{"formula": "monoclinic zirconium(IV) oxide", "sg": "P2_1/c, No. 14", "case": "magnesium at the zirconium position complexed with an oxygen vacancy defect, O site (3 × Zr, 2.05–2.16 Å), q = 0", "xc": "r2SCAN", "QTAIM charge of a single O atom 3.7 Å away from the defect centre [e]": -1.37, "QTAIM charge of a single O atom 5.2 Å away from the defect centre [e]": -1.33, "QTAIM charge of a single Zr atom 5.7 Å away from the defect centre [e]": 2.66}
{"formula": "clean CoSi2(111) with the surface stacking sequence Si/Co/Si", "case": "O atom (in C5MoO5; bonded to C; one of 5 alike) of reacted Mo(CO)6 (split into C5MoO5 (on Co and Si) and CO (on Co)), 0.91 nm⁻² coverage", "xc": "r²SCAN on r²SCAN+rVV10 geometries", "remark": "other products may be lower", "ground-state QTAIM charge of O [e]": -1.12, "range (max − min) of O 1s shifts over like atoms in the initial-state approximation [eV]": 0.31}
{"formula": "α-cristobalite SiO2 (101) with silanol number α_OH = 4.9 nm⁻² (single silanols)", "case": "O atom (in C4H10AlO4; bonded to O and C; accepting an H bond from O) of the adsorbed product of the step O-AlMe(OiPr)* + O3 → O-Al(OiPr)(CH2-OOOH)* (earlier: AlMe2(OiPr) monomer binds at O-H and loses Me as CH4), 0.61 nm⁻² coverage", "xc": "r²SCAN on r²SCAN+rVV10 geometries", "remark": "the product may have lower forms", "ground-state QTAIM charge of O [e]": -0.52, "Bader charge of O with the core hole (hole charge included) [e]": -0.28, "Bader electrons gained by the adsorbate upon core-hole creation (overestimates the charge transfer)": 0.12}
{"formula": "monoclinic hafnium(IV) oxide", "case": "sulfur at the oxygen position complexed with an oxygen vacancy defect, charge +2, on the O site with 3 Hf at 2.04 to 2.14 Å, atom: O with 4 Hf at 2.12 to 2.33 Å, 2.3 Å from the defect", "xc": "r2SCAN", "O Bader charge q (ground state) [e]": -1.37, "shift in the QTAIM atomic charge of O from its value in the defect-free crystal [e]": -0.02}
{"formula": "amorphous Al2O3 surface at a coverage of 7.2 OH per nm²", "case": "O atom (in CH2O; bonded to C, and to Al of the surface) of reacted HCHO (turned into CH3O2 (with OH from the slab, on Al)), 0.90 nm⁻² coverage", "xc": "r²SCAN on r²SCAN+rVV10 geometries", "remark": "one small patch, and a learned potential made the glass; the surface is metastable, as it has a lower form; other products may be lower", "ground-state QTAIM charge of O [e]": -1.39, "Bader charge of O with the core hole (hole charge included) [e]": -0.76, "Bader electrons gained by the adsorbate upon core-hole creation (overestimates the charge transfer)": 0.25}
{"formula": "Si(100)(2×1) with 0.5 ML OH and 0.5 ML H paired on each dimer, with OH confined to one side of the row", "case": "O atom (in O3Ru; bonded to Ru, and to Si of the surface; accepting an H bond from O) of reacted RuO4 (split into O2Ru (on Si) and 2 × O (on Si)), 0.85 nm⁻² coverage", "xc": "r²SCAN on r²SCAN+rVV10 geometries", "remark": "other products may be lower", "ground-state QTAIM charge of O [e]": -1.35}
{"formula": "bixbyite In2O3", "sg": "Ia-3", "case": "Sn on In's site next to interstitial O, charge -1, on the In site with 6 O at 2.13 to 2.23 Å", "xc": "r2SCAN", "QTAIM charge of a single O atom 1.0 Å away from the defect centre [e]": -1.27, "average Bader charge of 3 O atoms 2.1 Å from the defect center [e]": -1.29, "QTAIM charge of a single O atom 2.6 Å away from the defect centre [e]": -1.29, "average Bader charge of 3 In atoms 2.8 Å from the defect center [e]": 1.96, "QTAIM charge of a single O atom 2.9 Å away from the defect centre [e]": -1.28, "QTAIM charge of a single O atom 3.2 Å away from the defect centre [e]": -1.28}
{"formula": "InGaZnO4 (indium gallium zinc oxide)", "sg": "P2/m, No. 10", "case": "tin at the gallium position, row-ordered Ga/Zn, charge state +1", "xc": "r2SCAN", "average Bader charge of 4 O atoms 2.0 Å from the defect center [e]": -1.29, "QTAIM charge of a single O atom 2.1 Å away from the defect centre [e]": -1.30, "QTAIM charge of a single Ga atom 3.2 Å away from the defect centre [e]": 1.92, "average Bader charge of 2 Zn atoms 3.2 Å from the defect center [e]": 1.33, "average Bader charge of 2 Ga atoms 3.4 Å from the defect center [e]": 1.93, "average Bader charge of 4 Zn atoms 3.4 Å from the defect center [e]": 1.33}
{"formula": "added oxygen atom in amorphous Mo2C", "case": "one simulation box, energy maximum along the lowest-barrier percolating route, surrounded by Mo at 1.94, 1.94 and 2.01 Å", "xc": "r2SCAN", "remark": "a learned potential made the glass", "AIM charge of O [e]": -1.14, "approximate volume change per added O atom [Å^3]": 5.7, "largest displacement of any host atom (here C) [Å]": 0.54}
{"formula": "Ru(0001)-p(2×2)-O (θ = 1/4, hcp sites)", "case": "O atom (bonded to C, and to Ru of the surface) of intact adsorbed acetic acid, 0.99 nm⁻² coverage", "xc": "r²SCAN on r²SCAN+rVV10 geometries", "ground-state QTAIM charge of O [e]": -1.21, "Bader charge of O with the core hole (hole charge included) [e]": -0.74, "Bader electrons gained by the adsorbate upon core-hole creation (overestimates the charge transfer)": 0.52}
{"formula": "beta-Ga2O3", "sg": "C2/m", "case": "As on O's site, charge +1, on the O site with 3 Ga at 1.84 to 1.94 Å, atom: O with 1 As at 1.94 Å and 3 Ga at 1.97 to 2.23 Å, 1.9 Å from the defect", "xc": "r2SCAN", "O Bader charge q (ground state) [e]": -1.23, "shift in the QTAIM atomic charge of O from its value in the defect-free crystal [e]": 0.07}
{"formula": "Mo (molybdenum)", "sg": "Im-3m, No. 229", "case": "oxygen interstitial, supercell with 108 lattice sites", "xc": "r2SCAN", "partial charge on oxygen from Bader analysis [e]": -1.28, "shortest oxygen-molybdenum distance [Å]": 1.94, "CN(O)": 6, "V_rel [Å^3]": 8.8, "minimum eigenvalue of the force-dipole tensor [eV]": 8.1, "second principal value P_2 of the elastic dipole tensor [eV]": 8.1}
{"formula": "rutile tin(IV) oxide", "case": "aluminum at the tin position complexed with fluorine at the oxygen position, charge 0, atom: O with 1 Al at 1.93 Å and 2 Sn at 2.06 to 2.07 Å, 1.9 Å from the defect", "xc": "r2SCAN", "O Bader charge q (ground state) [e]": -1.37, "shift in the QTAIM atomic charge of O from its value in the defect-free crystal [e]": -0.08}
{"formula": "clean Ir(111) surface", "case": "O atom (bonded to Mo) of intact adsorbed MoO2Cl2, 0.98 nm⁻² coverage", "xc": "r²SCAN on r²SCAN+rVV10 geometries", "remark": "partly dissociated, with a bond stretched by over 18%; at best metastable, as a reacted form is lower", "ground-state QTAIM charge of O [e]": -0.76, "Bader charge of O with the core hole (hole charge included) [e]": -0.57, "Bader electrons gained by the adsorbate upon core-hole creation (overestimates the charge transfer)": 0.88}
{"formula": "HfZrO4", "sg": "Pc", "case": "vacancy of O next to a vacancy of O, polar orthorhombic phase, Hf and Zr in alternate (001) planes, charge -2, on the O site with 2 Hf at 2.04 to 2.13 Å and 1 Zr at 2.17 Å and the O site with 2 Hf at 2.13 to 2.25 Å and 2 Zr at 2.13 to 2.26 Å", "xc": "r2SCAN", "remark": "the vacancy's electrons may be shared out unevenly", "QTAIM charge of a single O atom 3.4 Å away from the defect centre [e]": -1.35, "QTAIM charge of a single O atom 3.6 Å away from the defect centre [e]": -1.37, "QTAIM charge of a single O atom 3.7 Å away from the defect centre [e]": -1.34, "QTAIM charge of a single O atom 4.7 Å away from the defect centre [e]": -1.33, "QTAIM charge of a single O atom 5.2 Å away from the defect centre [e]": -1.31}
{"formula": "orthorhombic Hf0.5Zr0.5O2 MIM structure (W(001) electrodes, O excess of 6.0 atoms/nm²)", "case": "O atom (bonded to 2 Hf at 2.06 to 2.21 Å and 2 Zr at 2.22 to 2.66 Å; 2.1 Å from the defect's centre; 4.0 Å into the orthorhombic Hf0.5Zr0.5O2 from the electrode's outer plane that the polarization points away from) at an O vacancy (3.9 Å into the orthorhombic Hf0.5Zr0.5O2 from the electrode's outer plane that the polarization points away from) in a stack", "xc": "r2SCAN", "remark": "one small model of the interface; the stack has a lower, rebuilt form; includes a wider rearrangement of the stack", "ground-state QTAIM charge of O [e]": -1.38, "core-hole-induced increase in on-site electron occupation for bands within about 1 eV of E_F": 0.00}